Simulation summary

Within r2SCAN, the neutral Al vacancy (next to 6 Al and 6 Ti) in Ti₄Al₅ [No. 139] (27-atom simulation cell) is found to have an average outward displacement of the defect's nearest neighbors of 0.007 angstrom and a largest displacement of a host atom of 0.045 angstrom.
Within r2SCAN, the neutral vanadium vacancy in VMn₂Al₅ [No. 139] (32-atom simulation cell) (remark: doubtful) is found to have an average outward displacement of the defect's nearest neighbors of -0.001 angstrom and a largest displacement of a host atom of 0.027 angstrom.
Within r2SCAN, the neutral In vacancy in ZnInF₅ [No. 15] (28-atom simulation cell) is found to have an average outward displacement of the defect's nearest neighbors of 0.252 angstrom and a largest displacement of a host atom of 0.481 angstrom.
Within r2SCAN, a neutral Ge vacancy (site 2 of 5) in Si6Ge5Sn [Pm] (24-atom cell) is found to have an average outward displacement of the defect's nearest neighbors of -0.641 angstrom and a largest displacement of a host atom of 2.484 angstrom.
A neutral In vacancy (site 1 of 3) in In3Ga4AsSb6 [Cm] (42-atom cell) was studied in r2SCAN, where its average outward displacement of the defect's nearest neighbors equals -0.481 angstrom and its largest displacement of a host atom equals 0.507 angstrom.
A neutral Zn antisite on the Cd site (site 2 of 3) in MgCd₃Zn₂O₆ [No. 6] (24-atom simulation cell) was studied in r2SCAN, where its average outward displacement of the defect's nearest neighbors equals -0.169 angstrom and its largest displacement of a host atom equals 0.240 angstrom.
Within r2SCAN, the neutral Ti vacancy (site 2 of 3) in Ti₃NbAl₂C₂ [No. 156] (32-atom simulation cell) is found to have an average outward displacement of the defect's nearest neighbors of 0.090 angstrom and a largest displacement of a host atom of 0.091 angstrom.
Within r2SCAN, a neutral Al vacancy (next to 6 Al, 2 Au and 6 Pd) in Pd5AuAl6 [P2/m] (24-atom cell) is found to have an average outward displacement of the defect's nearest neighbors of -0.014 angstrom and a largest displacement of a host atom of 0.099 angstrom.